First-principles data

1. P-1 Te3SeO8(001) on Pmn21 Cu2CdSiS4(010): r2SCAN+rVV10 work of separation W_sep 0.33 J m-2, shortest interatomic distance across the interface 2.20 Å, interface dipole potential step ΔV -0.76 eV
2. TiN on a H-terminated diamond (110) substrate: r2SCAN with HSE06 band edges (remark: this method failed its lab check) n-type barrier height 4.44 eV, p-type barrier height 0.86 eV
3. largely disordered Ti3Sc on amorphous HfO2 with 4.5 O/nm² between them: r²SCAN (remark: a learned potential made the glass; this method failed its lab check) effective work function 3.523 eV
4. monoclinic Ta2O5 (100) covered by rhombohedral GeSb2Te4 (0001): r2SCAN+rVV10 work of separation W_sep 0.29 J m-2, shortest interatomic distance across the interface 3.12 Å, interface dipole potential step ΔV -0.08 eV
5. Pm-3m ScAl3(100) on Fm-3m CrN(100): r2SCAN+rVV10 (remark: this method failed a lab check: work of separation) work of separation W_sep 3.08 J m-2
6. monoclinic LaVO4 (010)/tetragonal AlInP2 (112) [zincblende (110)] heterointerface: r2SCAN+rVV10 with HSE06 band edges valence band discontinuity ΔE_v (positive if higher in the film) -3.48 eV, conduction band discontinuity ΔE_c (positive if higher in the film) -0.55 eV
7. Ti on AlN(000-1): r2SCAN with HSE06 band edges (remark: this method failed its lab check) n-type barrier height 0.57 eV, p-type barrier height 5.04 eV
8. NiSi2 on Si(001), with segregated Sn: r2SCAN with HSE06 band edges (remark: this method failed its lab check) n-type barrier height 0.21 eV, p-type barrier height 0.91 eV
9. orthorhombic ZrGe2 (001) covered by tetragonal ZrS (001): r2SCAN+rVV10 work of separation W_sep 1.20 J m-2, shortest interatomic distance across the interface 2.54 Å, contact potential across the interface -0.90 eV
10. Co (0001)/NaCl (110): r2SCAN+rVV10 (remark: this method failed a lab check: a work of adhesion's change between two substrates) work of separation W_sep 0.62 J m-2, interfacial work of adhesion (bounded above by 2γ of the metal) 0.62 J m-2, angle of contact 139 °
11. P4/mmm NbIr(100) on Fm-3m Mg2Ge(111): r2SCAN+rVV10 (remark: this method failed a lab check: work of separation) work of separation W_sep 3.02 J m-2
12. orthorhombic Sr2Ta2O7 (010)/tetragonal Bi2O2Se (103) heterointerface: r2SCAN+rVV10 with HSE06 band edges valence band discontinuity ΔE_v (positive if higher in the film) -2.45 eV
13. SiC (100) [F-43m] covered by tetragonal AlInAs2 (100) [zincblende (110)]: r2SCAN+rVV10 shortest interatomic distance across the interface 1.83 Å
14. cubic VH2 (110) on top of zircon-type HfSiO4 (100): r2SCAN+rVV10 with HSE06 band edges (remark: this method failed a lab check: a barrier's change between two metals on one substrate) n-type barrier height 2.32 eV, p-type barrier height 4.97 eV
15. Cr (110)/PbWO4 (001): r2SCAN+rVV10 equilibrium interfacial distance d_0 1.35 Å
16. GaAs/Ge on Ge(110): HSE06+SOC valence band discontinuity ΔE_v (positive if higher in the first layer) -0.582 eV, calculated E_g(first layer) 1.306 eV, calculated E_g(second layer) 0.716 eV; vs observed: the interface of GaAs with Ge: valence band offset = 0.54 eV (Ge's edge is the higher)
17. Ba (110)/Al-terminated Ti2AlN (0001): r2SCAN+rVV10 work of separation W_sep 1.51 J m-2, interfacial work of adhesion (bounded above by 2γ of the metal) 0.80 J m-2, angle of contact 0 °, equilibrium interfacial distance d_0 2.82 Å
18. orthorhombic PtO2 (100) covered by tetragonal BaSrTi2O6 (100) [perovskite (110)]: r2SCAN+rVV10 work of separation W_sep 2.50 J m-2, shortest interatomic distance across the interface 1.98 Å
19. MoRh3 on an AlAs (001) substrate: r2SCAN with HSE06 band edges (remark: this method failed its lab check) n-type barrier height 0.97 eV, p-type barrier height 1.02 eV
20. IrSn2 on Ge(001): r²SCAN interface energy 0.85 J m-2
21. orthorhombic CaSc2O4 (001) covered by cubic SrTl (110): r2SCAN+rVV10 shortest interatomic distance across the interface 2.54 Å, interface dipole potential step ΔV 0.43 eV
22. amorphous Lu0.7Mg0.3O1.35 on 4H-SiC: r²SCAN (remark: a learned potential made the glass) density of the insulating layer 8.052 g/cm^3, ion-clamped dielectric constant of the insulator 3.556
23. Pd (001)/NaCl (001): r2SCAN+rVV10 with HSE06 band edges n-type barrier height 2.84 eV
24. LaSc0.75Al0.25O3/CaSnO3 heterostructure grown on SrTiO3(001): a dielectric-dependent hybrid+SOC (remark: this method failed a lab check: barrier for electrons) conduction band discontinuity ΔE_c (positive if higher in the second layer) -1.980 eV